Tc2Be17 (R-3m) was studied in r²SCAN, where its volume equals 8.3 Å³/atom.

hexagonal C8 Mo3 V6 (P6_3/mcm) was studied in r²SCAN, where its volume equals 10.0 Å³/atom.

KAlBi (C2/c) was studied in r²SCAN, where its volume equals 36.6 Å³/atom.

monoclinic Bi1 Se2 (C2/m) was studied in r2SCAN+rVV10, where its volume equals 30.1 Å³/atom.